Formula  Symmetry  System  Theory  Remark  Result
bare (110) surface of rutile TiO$_2$  -  Si atom (in SiH3; bonded to 3 H, and to O of the surface) of the adsorbed product of the step SiH3(NiPr2) → SiH3* + NiPr2*, 0.87 nm⁻² coverage  r2SCAN ΔSCF on r2SCAN+rVV10 geometries  not checked against measurements; the product may have lower forms  Si 2p3/2 CLS (reference: Si bonded to 3 H and N in SiH$_3$(NiPr$_2$) gas) 0.69 eV; ΔE$_{IS}$(Si 2p3/2) vs. Si bonded to 3 H and N in gaseous SiH$_3$(NiPr$_2$) 2.00 eV; screening contribution to the Si 2p3/2 CLS relative to gas-phase SiH$_3$(NiPr$_2$) (Si bonded to 3 H and N) -1.31 eV
amorphous indium gallium oxide with an atomic In:Ga ratio of 1:2  -  O atom (bonded to 1 In and 2 Ga; 2.23 Å from the defect) at interstitial H (charge +1; as a hydroxyl; nearest metals Ga at 2.5 Å, In at 2.9 Å, In at 2.9 Å, Ga at 3.0 Å and Ga at 3.2 Å)  r2SCAN  such values missed their lab check; a learned potential made the glass; the structure isn't a minimum in HSE06  C_Q(¹⁷O) 5.10 MHz; quadrupolar asymmetry parameter η$_Q$ 0.20
hydroxylated (0001) surface of α-Al$_2$O$_3$ with a bridging OH density of 15.3 nm⁻²  -  Ru atom (in a molecule with no bond to the surface; bonded to 10 C) of intact adsorbed (2,4-dimethylpentadienyl)(ethylcyclopentadienyl)ruthenium, 0.73 nm⁻² coverage  HSE06 ΔSCF on r2SCAN+rVV10 geometries  its lab check passed, but had no case like this; its calibration, in a metal, may not carry over; less sure for a transition metal in a compound  Ru 3d5/2 binding energy (referenced to the vacuum level of the adsorbate-free surface, calibrated to one measured line) 284.79 eV
surface reaction SiH$_2$I$_2$* → SiHI$_2$* + H* on silicon-terminated NbSi$_2$(10$\bar{1}$2) precovered with 7.8 CH$_3$O/nm²  -  A = 1.53 nm²  r2SCAN+rVV10//rev-vdW-DF2  the same calculation in rev-vdW-DF2 missed its lab check on clean surfaces' barriers; the surface itself rearranges; includes a transfer of charge that depends on the cell, and is probably overstated; the barrier may be too high, as the path starts above the reactants' lowest state; the layer rearranges into a higher form than its reference, and a lower one may exist; the barrier may be too low, as DFT didn't follow the whole path  E$_a$ of the reverse step, with the products adsorbed apart as the reference 1.08 eV
C (carbon)  Fd$\bar{3}$m, #227  Mg–Be complex (Mg$_\text{C}$–Be$_\text{C}$), charge +1, spin 1/2, about Cs symmetry, nucleus: Mg with 1 Be at 1.91 Å and 8 C at 2.02 to 2.58 Å, part of the defect, 2.02 Å from the atom with the most spin  r2SCAN on HSE06 geometries  the isotropic part lacks core polarization  ²⁵Mg isotropic hyperfine coupling constant 6.55 MHz; anisotropic ²⁵Mg hyperfine coupling constant b (A∥ = a + 2b) 2.25 MHz
amorphous InGaZnO4 with 6.9 OH per nm²  -  gain peak (mostly the O-H stretch of hydrogen-bonded OH bonded to two Zn) in the infrared difference spectrum (after less before, reacting groups only, field normal to the surface, 20 cm-1 line width) of the step O-H* + WF6 → O-WF5* + HF, 1.2 nm² cell  r2SCAN+rVV10  such values missed their lab check in r2SCAN+rVV10; one small patch, and a learned potential made the glass; the product may have lower forms  band position (harmonic approximation) 3700 cm⁻¹
Si$_{0.5}$Ge$_{0.5}$(100):OH,H with OH at the Si and H at the Ge of each dimer, alternating sides of the row  -  recoil ejection of GeH from the surface, kick along the outward normal to the group GeH as a whole, which has 2 Ge-Ge and 1 Ge-Si bonds to the surface and whose Ge lies 2.09 Å below the highest atom, 1.22 nm² cell at 0 K, one trajectory after a recoil of 8.068 eV, the departing fragment being the kicked atoms with any ligands that hung on them, less any that have broken away  r2SCAN molecular dynamics  -  normal kinetic energy of the departing fragment at 138.87 fs 0.91 eV; normal kinetic energy of the departing fragment at 173.37 fs 0.77 eV
amorphous In-Ga oxide (In:Ga = 1:5)  -  O atom (neighbours Ga at 1.88 Å (which has 3 O), Ga at 1.91 Å (5 O), In at 2.03 Å (6 O); 3.67 Å from the defect) at an O vacancy holding one H (charge -1; as H on metal; the missing O was bonded to 3 Ga; nearest metals Ga at 1.4 Å, Ga at 1.9 Å, Ga at 2.0 Å, Ga at 3.2 Å and Ga at 3.5 Å)  r2SCAN  such values missed their lab check; a learned potential made the glass; metals trap two of the electrons, and in HSE06 such forms are almost never as stable as charge +1  C_Q(¹⁷O) 4.87 MHz; quadrupolar asymmetry parameter η$_Q$ 0.77